{"compound": "bare (0001)-oriented β-Si₃N₄ surface", "system": "N atom (bonded to H, C and Si, and to Si of the surface; donating an H bond to N; N-C 1.56 Å, N-Si 1.93 Å, N-surface Si 1.86 Å) of intact adsorbed SiH2(NHtBu)2, adsorbed at an areal density of 0.67/nm²", "method": "r2SCAN+rVV10", "remark": "the surface is metastable, as it has a lower form; partly dissociated, with a bond stretched by over 18%; at best metastable, as a reacted form is lower", "N–H bond length [Å]": 1.04, "d(H···N) of the donated H-bond [Å]": 2.08, "z − z(top heavy atom of the adsorbate-free surface) [Å]": 1.2}
{"compound": "pristine TiN(100)", "system": "N atom (in C4H12NSi; bonded to H, C and Si, and to Ti of the surface) of the adsorbed product of the step SiH2(NHtBu)2 → SiH2(NHtBu)* + NHtBu*, adsorbed at an areal density of 0.86/nm²", "method": "r2SCAN+rVV10", "remark": "the program warned about the relaxation's electronic state; the product may have lower forms", "N–H bond length [Å]": 1.02, "N–C bond length [Å]": 1.49, "N–Si bond length [Å]": 1.76, "bond length between adsorbate N and surface Ti [Å]": 2.39, "z − z(top heavy atom of the adsorbate-free surface) [Å]": 2.2}
{"compound": "AlN(0001) with OH (θ = 3/4) and H₂O (θ = 1/4) coadsorbed on separate top-layer Al atoms", "system": "N atom (in C8H26HfN4; bonded to H, 2 C and Hf; donating an H bond to O; one of 2 alike) of reacted Hf(NMe2)4 (turned into C8H26HfN4 (with H2 from the slab, on O)), adsorbed at an areal density of 1.00/nm²", "method": "r2SCAN+rVV10", "remark": "the slab has an unscreened polarization field; the surface is metastable, as it has a lower form; other products may be lower", "N–H bond length [Å]": 1.08, "shortest N–C bond [Å]": 1.47, "largest bond length d(N–C) [Å]": 1.48, "N–Hf bond length [Å]": 2.21, "d(H···O) of the donated H-bond [Å]": 1.49, "z − z(top heavy atom of the adsorbate-free surface) [Å]": 2.2}
{"compound": "bare MgO(100)", "system": "N atom (bonded to H, C and Si, and to Mg of the surface; one of 2 alike) of intact adsorbed SiH2(NHtBu)2, coverage 0.71 per nm²", "method": "r2SCAN+rVV10", "N–H bond length [Å]": 1.02, "N–C bond length [Å]": 1.49, "N–Si bond length [Å]": 1.79, "bond length between adsorbate N and surface Mg [Å]": 2.39, "z − z(top heavy atom of the adsorbate-free surface) [Å]": 2.4}
{"compound": "HfO₂(001) (monoclinic, hydroxylated, bridging OH at 7.6 nm⁻²)", "system": "N atom (in C11H24HfN3; bonded to H, 2 C and Hf; donating an H bond to O) of reacted HfCp(NMe2)3 (turned into C11H24HfN3 (with H from the slab, on Hf and O)), adsorbed at an areal density of 0.95/nm²", "method": "r2SCAN+rVV10", "remark": "other products may be lower", "N–H bond length [Å]": 1.05, "N–C bond length [Å]": 1.48, "N–Hf bond length [Å]": 2.31, "d(H···O) of the donated H-bond [Å]": 1.62, "z − z(top heavy atom of the adsorbate-free surface) [Å]": 1.7}